First-principles data

Calculations on the reaction O-H* + Hf(NMe2)4 → O-Hf(NMe2)3* + HNMe2 (Hf(NMe2)4 = tetrakis(dimethylamido)hafnium) at a full inhibitor layer of octylphosphonic acid (bound by OctPO3H2 + OH* → PC8H18O3* + H2O; 4.1 per nm²), less one molecule per cell, on OH-terminated amorphous SiO₂ (4.1 OH nm⁻²) (1.45 nm² of surface per supercell) with ωB97M-V//r²SCAN+rVV10 (remark: not checked against measurements; one patch of a glass that a learned potential made; the reference layer relaxed to a lower form; the slab has a lower form) yield a reaction energy (from the separated reactants to the adsorbed products) of -1.22 eV. With optB88-vdW//r²SCAN+rVV10, we obtain for the reaction O-H* + MoO2Cl2 → O-MoO2Cl* + HCl at a full inhibitor layer of pyridine (bound by pyridine → C5H4N* + H*; 2.0 per nm²), less one molecule per cell, on amorphous MoO₃ surface bearing 4.1 OH groups per square nanometer, a model of the native oxide on Mo metal (1.46 nm² of surface per supercell) (remark: not checked against measurements; a structure isn't fully relaxed; one patch of a glass that a learned potential made) a reaction energy (from the separated reactants to the adsorbed products) of -1.28 eV. With r²SCAN+rVV10, we obtain for the reaction [C2H6N]* + WCl5 → Cl* + [C2H6N]WCl4* at a full inhibitor layer of bis(dimethylamino)dimethylsilane (bound by SiMe2(NMe2)2 → SiC4H12N* + C2H6N*; 1.1 per nm²) on clean TiN (100) facet (1.78 nm² of surface per supercell) (remark: not checked against measurements; in the adsorbed product the ligand only bridges to the surface; its electronic state is in doubt; other bonds change too) a reaction energy (from the separated reactants to the adsorbed products) of -4.75 eV. Calculations on the reaction Hf(NMe2)4 → HfC8H24N4(H)* (in which the surface's O-H bond parts, with what it took from the surface in brackets; Hf(NMe2)4 = tetrakis(dimethylamido)hafnium) at a full inhibitor layer of butanoic acid (bound by nPrCOOH + OH* → C4H7O2* + H2O; 5.0 per nm²) on amorphous HfO2 with 6.7 OH per nm² (1.19 nm² cell) with optB88-vdW//r²SCAN+rVV10 (remark: not checked against measurements; a product has no bond to the surface, and might desorb; a surface atom is drawn up, over an unknown barrier; one patch of a glass that a learned potential made) yield a reaction energy (from the separated reactants to the adsorbed products) of 2.07 eV. With optB88-vdW//r²SCAN+rVV10, we obtain for the reaction NiCp2 → C10H9Ni* + H* (by C-H scission; NiCp2 = bis(cyclopentadienyl)nickel) at a full inhibitor layer of aniline (bound by aniline → C6H6N* + ½ H2; 1.9 per nm²) on clean (0001) facet of Ru (1.57 nm² of surface per supercell) (remark: not checked against measurements) a reaction energy (from the separated reactants to the adsorbed products) of -1.40 eV. With r²SCAN+rVV10, we obtain for the reaction [C6H5O3P]H* + Hf(NMe2)4 → [C6H5O3P]Hf(NMe2)3* + HNMe2 (Hf(NMe2)4 = tetrakis(dimethylamido)hafnium) at a full inhibitor layer of phenylphosphonic acid (bound by PhPO3H2 → PC6H6O3* + ½ H2; 2.0 per nm²) on clean (110) facet of W (1.48 nm² of surface per supercell) (remark: not checked against measurements; other bonds change too) a reaction energy (from the separated reactants to the adsorbed products) of -3.44 eV and a reaction energy (from the separated reactants to the separated products) of -3.22 eV. With r²SCAN+rVV10, we obtain for the reaction C4H9S* → C4H9* + S* at a full inhibitor layer of butanethiol (bound by BuSH → C4H9S* + ½ H2; 5.6 per nm²) on clean (110) facet of Cu (1.08 nm² of surface per supercell) (remark: this method missed its lab check on layers' densities and losses; a surface atom is also pulled from its site; other bonds change too; the products may lie far above their lowest places) a reaction energy (to the adsorbed products) of 0.27 eV. Calculations on the reaction Hf(OtBu)4 → Hf(OtBu)3* + OtBu* (opening one of the surface's Si-N bonds; Hf(OtBu)4 = tetrakis(tert-butoxo)hafnium) on amorphous Si₃N₄ slab terminated by F (4.3 per nm²) and NH (4.3 per nm²) (1.16 nm² of surface per supercell) with optB88-vdW//r²SCAN+rVV10 (remark: not checked against measurements; its edge-sharing tetrahedra may be unusually reactive; one patch of a glass that a learned potential made; the slab has a lower form) yield a reaction energy (from the separated reactants to the adsorbed products) of -1.38 eV. With optB88-vdW//r²SCAN+rVV10, we obtain for the reaction HfCp2Cl2 → C10H9Cl2Hf* + H* (by C-H scission, with the H going to the surface's N; HfCp2Cl2 = dichlorobis(cyclopentadienyl)hafnium) on bare cubic TaN(100), distorted (1.54 nm² of surface per supercell) (remark: not checked against measurements; a structure isn't fully relaxed; its electronic state is in doubt; the ideal slab's distortion is peculiar to this cell) a reaction energy (from the separated reactants to the adsorbed products, with the surface annealed) of -2.11 eV. Calculations on the reaction HfCp2Me2 → Hf(C5H5)2Me* + Me* (HfCp2Me2 = bis(cyclopentadienyl)dimethylhafnium) on wurtzite CoO(0001) with 5.7 bridging OH per nm² (a model of native cobalt oxide) (1.40 nm² of surface per supercell) with rev-vdW-DF2//r²SCAN+rVV10 (remark: not checked against measurements; this method nearly closes the oxide's gap) yield a reaction energy (from the separated reactants to the adsorbed products, with the surface annealed) of -1.46 eV. With HSE06-D3(BJ)//r²SCAN+rVV10, we obtain for the reaction Si-H* + Hf(OiPr)4 → Si-Hf(OiPr)3* + iPrOH (Hf(OiPr)4 = tetraisopropoxohafnium) on H-capped silicon (100)-(2×1) surface, one H on each atom of the dimers (2.36 nm² of surface per supercell) (remark: not checked against measurements) a reaction energy (from the separated reactants to the adsorbed products) of -0.22 eV, a reaction energy (from the separated reactants to the separated products) of 0.25 eV and a desorption energy of the gaseous product of 0.47 eV. Calculations on the reaction Ru(cymene)(chd) → C16H21Ru* + H* (by C-H scission; Ru(cymene)(chd) = (1,3-cyclohexadiene)(p-cymene)ruthenium) on bare Mo(110) (1.12 nm² cell) with RPBE//r²SCAN+rVV10 (remark: not checked against measurements) yield a reaction energy (from the separated reactants to the adsorbed products) of 0.25 eV. Calculations on the reaction Ge-H* + MoO2Cl2 → Ge-MoO2Cl* + HCl on H-capped germanium (100)-(2×1) surface, one H on each atom of the dimers (1.28 nm² of surface per supercell) with HSE06-D3(BJ)//r²SCAN+rVV10 (remark: not checked against measurements) yield a reaction energy (from the separated reactants to the adsorbed products) of -0.15 eV, a reaction energy (from the separated reactants to the separated products) of 0.10 eV and a desorption energy of the gaseous product of 0.25 eV.